Calculated properties

gallium aluminum antimonide (GaAl2Sb3) (space group Cc), (101) surface plane / r2SCAN+rVV10 / γ_surf: 0.74 J m-2
LiAlSiTe4 (space group Pm) / r2SCAN+rVV10 / magnetization M: 0.00 μB/atom
MgGeAs2 (space group I-42d), wavelength: 670, thickness: 2500, diameter: 30, bias: 5, gap: HSE06, bands: semilocal, shift: 0.11 / AMSET (on r2SCAN's bands) (remark: with an input set by hand) / electron drift mobility in the photodiode: 2227.1 cm2/V·s / photodiode hole mobility μh: 388.7 cm2/V·s
zinc-blende CoSe / r2SCAN / ρ: 5.44 g/cm^3 / cohesive energy: 3.93 eV per atom; vs experiment: CoSe (P63/mmc): cohesive energy 721 kJ/mol (heats of formation); CoSe (freboldite, P63/mmc): density 7.7 g/cm³ (calculated from X-ray cell)
NaVS2 (space group C2/m) / r2SCAN (remark: the magnetic order is undecided) / largest atomic magnetic moment: 1.79 μ_B / saturation magnetisation μ_0M_s: 0.32 T / absolute value of the spin polarization at EF: 100 % / energy of the lowest non-ferromagnetic order relative to the ferromagnetic state: 2 meV per magnetic atom
sodium lutetium fluoride (NaLuF4) (space group P3) / r2SCAN / shear modulus μ: 48 GPa / Young's modulus: 123 GPa
gadolinium oxide (Gd2O3) (space group Pnma) / r2SCAN / lowest zone-centre optical mode frequency: 44 cm-1
scandium sulfide (Sc2S3) (space group C2/m), temperature: 300 / Boltzmann equation in r2SCAN / BTE-calculated mean phonon thermal conductivity κph at 300 K using the r²SCAN functional: 5.11 W/(m·K) / r2SCAN phonon thermal conductivity κph in the direction of poorest heat conduction at 300 K: 2.33 W/(m·K) / κph anisotropy (most conductive over least conductive direction) at T = 300 K in r2SCAN: 3.5 / mean relative phonon linewidth at 300 K (r2SCAN): 1.3 % / fractional contribution of intermode tunnelling to κph at T = 300 K from the phonon Boltzmann equation in r2SCAN: 6.01 %
ZnBe2Te3 (space group I-4m2), temperature: 300 / r2SCAN+rVV10 / phonon thermal conductivity κph in the direction where it is highest, from the Boltzmann equation with r2SCAN at 300 K: 24.57 W/(m·K) / isotopically pure average lattice thermal conductivity at 300 K (r2SCAN, BTE): 24.03 W/(m·K) / four-phonon contribution to the total scattering rate of heat-carrying phonons at 300 K (BTE, r2SCAN): 8.9 % / phonon mean free path at 50% cumulative lattice thermal conductivity at 300 K (BTE, r2SCAN): 114.1 nm / r2SCAN phonon thermal conductivity in the a direction at 300 K from Boltzmann transport theory: 24.57 W/(m·K) / lattice thermal conductivity along the b axis at 300 K (BTE, r2SCAN): 24.57 W/(m·K)
ordered Rb2Te1.5S1.5 (space group P1), (01-1) surface plane / r2SCAN+rVV10 / γ_surf: 0.29 J m-2
ZnAlNOF6 (space group Pnma) / r2SCAN+rVV10 / calculated band gap: 2.47 eV
PrNdW2N6 (space group R3) / r2SCANh, of the electrons alone, at long wavelengths / birefringence Δn: 0.430 / refractive index n: 3.230
Rb5Na2Er3(IO3)F15 (space group P3m1) / HSE06 (remark: 4f levels left out) / calculated minimum direct band gap: 6.47 eV
lead bismuth sulfide (PbBi2S4) (space group R-3m) / r2SCAN+rVV10 / ρ: 6.84 g/cm^3 / decomposition energy ΔEd (compound minus competing phases): 27 meV atom⁻¹ / cohesive energy: 3.42 eV per atom; vs experiment: PbBi2S4 (galenobismutite, Pnma): density 7.04 g/cm³
ordered Ga0.25Al0.75N (space group P-43m), temperature: 300, grain: 20 / Boltzmann equation in PET-MAD, on a structure that the potential relaxed and DFT didn't / mean LTC in 20 nm grains at 300 K from Boltzmann transport calculations using a machine-learned force field: 17.75 W/(m·K)
ordered MgTe0.5Se0.5 (space group P63/mmc) / r2SCAN+rVV10 / magnetization M: 0.00 μB/atom
Ti-Pb compound Ti9Pb2 (space group R-3m) / a learned potential, on a structure that the potential relaxed and DFT didn't / MLIP-relaxed volume (no DFT relaxation): 18.29 Å^3/atom / MLIP formation energy (MLIP-relaxed structure, no DFT relaxation): 0.016 eV per atom / MLP-predicted formation energy with respect to competing phases for a structure relaxed by the MLP only, without DFT: 115 meV atom⁻¹
manganese iron aluminum nitride (MnFeAl4N6) (space group R3m), wavelength: 555, thickness: 200 / PBEsol, for the best-conducting or the mean polarisation (remark: above a zero of ε1 at 0.88 eV that is too damped to count) / lowest plasmon excitation energy (polarization-averaged or polarized along the best-conducting direction): 21.29 eV
ordered Hg0.5Zn0.5SiP2 (space group I-4), (103) surface plane / r2SCAN (remark: may be polar) / γ_surf: 0.92 J m-2
indium selenide (In3Se4) (space group R-3m) / optB86b-vdW / magnetization M: 0.00 μB/atom
V2BrClF4 (space group P2/m) / r2SCAN+U+rVV10 / incompressibility: 37 GPa
AlB2-type LuB2 / r2SCAN / Young's modulus: 415 GPa
lanthanum aluminum nitride (LaAl2N3) (space group Cmc21) / r2SCAN / r2SCAN-calculated ε_inf: 5.68
Sb2O(SO4)2 (space group C2), (10-1) surface plane / PBEsol (remark: perhaps lowered by a distortion) / γ_surf: 0.19 J m-2